Computed values

Task: estimate the HSE06 with spin–orbit coupling result for tetragonal AlSnSe$_{2}$ (aluminum tin selenide) (I4/mcm, #140).
Answer: intrinsic a-axis conductivity per unit relaxation time (σ$_{a}$/τ) at room temperature 90 ×10¹⁸ per Ω m s, intrinsic a-axis conductivity per unit relaxation time (σ$_{a}$/τ) at T = 600 K 91 ×10¹⁸ per Ω m s, intrinsic a-axis conductivity per unit relaxation time (σ$_{a}$/τ) at T = 900 K 90 ×10¹⁸ per Ω m s, relaxation-time-normalized electrical conductivity of the undoped crystal parallel to the c axis at room temperature 600 ×10¹⁸ per Ω m s, relaxation-time-normalized electrical conductivity of the undoped crystal parallel to the c axis at 600 K 590 ×10¹⁸ per Ω m s and relaxation-time-normalized electrical conductivity of the undoped crystal parallel to the c axis at 900 K 590 ×10¹⁸ per Ω m s

Task: estimate the r2SCAN with spin–orbit coupling result for 1T-ZrTe$_{2}$ (remark: The undoped crystal's own electrons and holes change the coefficient by 10 μV/K or more up to 10²⁰ per cm³ at 300 K, up to 10²¹ at 600 K and up to 10²¹ at 900 K, and the second set's often at heavier doping and lower temperature too. Those values, of which some even have their sign reversed, hang on the overlap, and on giving electrons and holes the same relaxation time. r2SCAN can close a real gap. HSE06 gives these bands no gap).
Answer: intrinsic a-axis conductivity per unit relaxation time (σ$_{a}$/τ) at room temperature 94 ×10¹⁸ per Ω m s, intrinsic a-axis conductivity per unit relaxation time (σ$_{a}$/τ) at T = 600 K 98 ×10¹⁸ per Ω m s, intrinsic a-axis conductivity per unit relaxation time (σ$_{a}$/τ) at T = 900 K 100 ×10¹⁸ per Ω m s, relaxation-time-normalized electrical conductivity of the undoped crystal parallel to the c axis at room temperature 33 ×10¹⁸ per Ω m s, relaxation-time-normalized electrical conductivity of the undoped crystal parallel to the c axis at 600 K 33 ×10¹⁸ per Ω m s and relaxation-time-normalized electrical conductivity of the undoped crystal parallel to the c axis at 900 K 34 ×10¹⁸ per Ω m s

Task: estimate the HSE06 with spin–orbit coupling result for rhombohedral Au$_{3}$SbS$_{3}$ (R3c, #161).
Answer: electrical conductivity per relaxation time σ/τ of the undoped material at 900 K 5.6e-05 ×10¹⁸ per Ω m s

Task: estimate the HSE06 with spin–orbit coupling result for monoclinic AgMg$_{2}$InSe$_{4}$ (silver magnesium indium selenide) (Cm, #8).
Answer: undoped electrical conductivity over relaxation time along the best-conducting direction at 600 K 0.00013 ×10¹⁸ per Ω m s, undoped electrical conductivity over relaxation time along the best-conducting direction at 900 K 0.0088 ×10¹⁸ per Ω m s, undoped σ/τ along the second-best conducting axis at 600 K 7.7e-05 ×10¹⁸ per Ω m s, undoped σ/τ along the second-best conducting axis at 900 K 0.0053 ×10¹⁸ per Ω m s, smallest eigenvalue of the σ/τ tensor at zero doping and 600 K 5.8e-05 ×10¹⁸ per Ω m s and smallest eigenvalue of the σ/τ tensor at zero doping and 900 K 0.0040 ×10¹⁸ per Ω m s

Task: estimate the HSE06 with spin–orbit coupling result for tetragonal CuGa$_{2}$AsS$_{2}$ (I-4m2, #119).
Answer: electrical conductivity per relaxation time σ/τ of the undoped material at 600 K 5.8e-05 ×10¹⁸ per Ω m s and electrical conductivity per relaxation time σ/τ of the undoped material at 900 K 0.0048 ×10¹⁸ per Ω m s

Q: What does HSE06 with spin–orbit coupling give for rhombohedral MgHgSeS (R3m, #160)?
A: The electrical conductivity per relaxation time σ/τ of the undoped material at 600 K is 6.6e-05 ×10¹⁸ per Ω m s and the electrical conductivity per relaxation time σ/τ of the undoped material at 900 K is 0.0047 ×10¹⁸ per Ω m s.

Task: estimate the HSE06 with spin–orbit coupling result for tetragonal HfSiTe (P4/nmm, #129).
Answer: electrical conductivity per relaxation time σ/τ of the undoped material at room temperature 280 ×10¹⁸ per Ω m s, electrical conductivity per relaxation time σ/τ of the undoped material at 600 K 280 ×10¹⁸ per Ω m s and electrical conductivity per relaxation time σ/τ of the undoped material at 900 K 270 ×10¹⁸ per Ω m s

Q: What does r2SCAN with spin–orbit coupling give for ilmenite AgSbO3 (R-3) (remark: The undoped crystal's own electrons and holes change the coefficient by 10 μV/K or more up to 10¹⁹ per cm³ at 600 K and up to 10²⁰ at 900 K, and the second set's often at heavier doping and lower temperature too. Those values, of which some even have their sign reversed, hang on the gap, and on giving electrons and holes the same relaxation time. r2SCAN usually makes a gap too narrow. HSE06 gives these bands a gap of 1.79 eV)?
A: The intrinsic a-axis conductivity per unit relaxation time (σ$_{a}$/τ) at T = 600 K is 0.036 ×10¹⁸ per Ω m s, the intrinsic a-axis conductivity per unit relaxation time (σ$_{a}$/τ) at T = 900 K is 0.45 ×10¹⁸ per Ω m s, the relaxation-time-normalized electrical conductivity of the undoped crystal parallel to the c axis at 600 K is 0.035 ×10¹⁸ per Ω m s and the relaxation-time-normalized electrical conductivity of the undoped crystal parallel to the c axis at 900 K is 0.44 ×10¹⁸ per Ω m s.

Q: What does r2SCAN with spin–orbit coupling give for trigonal BaSi$_{2}$ (P-3m1, #164) (remark: The undoped crystal's own electrons and holes change the coefficient by 10 μV/K or more up to 10²¹ per cm³ at 300 K, up to 10²¹ at 600 K and up to 10²¹ at 900 K, and the second set's often at heavier doping and lower temperature too. Those values, of which some even have their sign reversed, hang on the overlap, and on giving electrons and holes the same relaxation time. r2SCAN can close a real gap. HSE06 gives these bands no gap)?
A: The intrinsic a-axis conductivity per unit relaxation time (σ$_{a}$/τ) at room temperature is 280 ×10¹⁸ per Ω m s, the intrinsic a-axis conductivity per unit relaxation time (σ$_{a}$/τ) at T = 600 K is 280 ×10¹⁸ per Ω m s, the intrinsic a-axis conductivity per unit relaxation time (σ$_{a}$/τ) at T = 900 K is 280 ×10¹⁸ per Ω m s, the relaxation-time-normalized electrical conductivity of the undoped crystal parallel to the c axis at room temperature is 170 ×10¹⁸ per Ω m s, the relaxation-time-normalized electrical conductivity of the undoped crystal parallel to the c axis at 600 K is 170 ×10¹⁸ per Ω m s and the relaxation-time-normalized electrical conductivity of the undoped crystal parallel to the c axis at 900 K is 170 ×10¹⁸ per Ω m s.

Task: estimate the HSE06 with spin–orbit coupling result for antiperovskite Sr$_{3}$GeO (Pnma, #62).
Answer: electrical conductivity per relaxation time σ/τ of the undoped material at 600 K 0.0037 ×10¹⁸ per Ω m s and electrical conductivity per relaxation time σ/τ of the undoped material at 900 K 0.072 ×10¹⁸ per Ω m s

Q: What does r2SCAN with spin–orbit coupling give for monoclinic MgPTe$_{3}$ (C2/m, #12) (remark: The undoped crystal's own electrons and holes change the coefficient by 10 μV/K or more up to 10¹⁸ per cm³ at 900 K, and the second set's often at heavier doping and lower temperature too. Those values hang on the gap, and on giving electrons and holes the same relaxation time. r2SCAN usually makes a gap too narrow. HSE06 gives these bands a gap of 1.44 eV)?
A: The undoped electrical conductivity over relaxation time along the best-conducting direction at 600 K is 0.00051 ×10¹⁸ per Ω m s, the undoped electrical conductivity over relaxation time along the best-conducting direction at 900 K is 0.027 ×10¹⁸ per Ω m s, the undoped σ/τ along the second-best conducting axis at 600 K is 0.00041 ×10¹⁸ per Ω m s, the undoped σ/τ along the second-best conducting axis at 900 K is 0.024 ×10¹⁸ per Ω m s, the smallest eigenvalue of the σ/τ tensor at zero doping and 600 K is 0.00016 ×10¹⁸ per Ω m s and the smallest eigenvalue of the σ/τ tensor at zero doping and 900 K is 0.0073 ×10¹⁸ per Ω m s.

Task: estimate the r2SCAN with spin–orbit coupling result for orthorhombic Cs$_{2}$Pd$_{3}$S$_{4}$ (cesium palladium sulfide) (Fmmm, #69) (remark: The undoped crystal's own electrons and holes change the coefficient by 10 μV/K or more up to 10¹⁸ per cm³ at 900 K, and the second set's often at heavier doping and lower temperature too. Those values hang on the gap, and on giving electrons and holes the same relaxation time. r2SCAN usually makes a gap too narrow. HSE06 gives these bands a gap of 2.35 eV).
Answer: electrical conductivity per relaxation time σ/τ of the undoped material at 900 K 0.0014 ×10¹⁸ per Ω m s

Q: What does HSE06 with spin–orbit coupling give for tetragonal BaZnPF (P4/nmm, #129)?
A: The electrical conductivity per relaxation time σ/τ of the undoped material at 600 K is 7.9e-05 ×10¹⁸ per Ω m s and the electrical conductivity per relaxation time σ/τ of the undoped material at 900 K is 0.0066 ×10¹⁸ per Ω m s.

Q: What does r2SCAN with spin–orbit coupling give for tetragonal SrGa$_{2}$Te$_{4}$ (strontium gallium telluride) (I422, #97) (remark: The undoped crystal's own electrons and holes change the coefficient by 10 μV/K or more up to 10¹⁸ per cm³ at 600 K and up to 10¹⁹ at 900 K, and the second set's often at heavier doping and lower temperature too. Those values, of which some even have their sign reversed, hang on the gap, and on giving electrons and holes the same relaxation time. r2SCAN usually makes a gap too narrow. HSE06 gives these bands a gap of 0.71 eV)?
A: The electrical conductivity per relaxation time σ/τ of the undoped material at room temperature is 0.00056 ×10¹⁸ per Ω m s, the electrical conductivity per relaxation time σ/τ of the undoped material at 600 K is 0.073 ×10¹⁸ per Ω m s and the electrical conductivity per relaxation time σ/τ of the undoped material at 900 K is 0.49 ×10¹⁸ per Ω m s.

Task: estimate the r2SCAN with spin–orbit coupling result for monoclinic Au$_{3}$P$_{11}$ (gold phosphide) (Cm, #8) (remark: The undoped crystal's own electrons and holes change the coefficient by 10 μV/K or more up to 10¹⁸ per cm³ at 900 K, and the second set's often at heavier doping and lower temperature too. Those values hang on the gap, and on giving electrons and holes the same relaxation time. r2SCAN usually makes a gap too narrow. HSE06 gives these bands a gap of 1.06 eV).
Answer: undoped electrical conductivity over relaxation time along the best-conducting direction at 600 K 0.016 ×10¹⁸ per Ω m s, undoped electrical conductivity over relaxation time along the best-conducting direction at 900 K 0.23 ×10¹⁸ per Ω m s, undoped σ/τ along the second-best conducting axis at 600 K 0.0071 ×10¹⁸ per Ω m s, undoped σ/τ along the second-best conducting axis at 900 K 0.11 ×10¹⁸ per Ω m s, smallest eigenvalue of the σ/τ tensor at zero doping and 600 K 0.0056 ×10¹⁸ per Ω m s and smallest eigenvalue of the σ/τ tensor at zero doping and 900 K 0.089 ×10¹⁸ per Ω m s

Task: estimate the HSE06 with spin–orbit coupling result for Ba2SnSbP (P21/m).
Answer: undoped electrical conductivity over relaxation time along the best-conducting direction at room temperature 0.049 ×10¹⁸ per Ω m s, undoped electrical conductivity over relaxation time along the best-conducting direction at 600 K 1.1 ×10¹⁸ per Ω m s, undoped electrical conductivity over relaxation time along the best-conducting direction at 900 K 3.6 ×10¹⁸ per Ω m s, undoped σ/τ along the second-best conducting axis at room temperature 0.018 ×10¹⁸ per Ω m s, undoped σ/τ along the second-best conducting axis at 600 K 0.39 ×10¹⁸ per Ω m s and undoped σ/τ along the second-best conducting axis at 900 K 1.3 ×10¹⁸ per Ω m s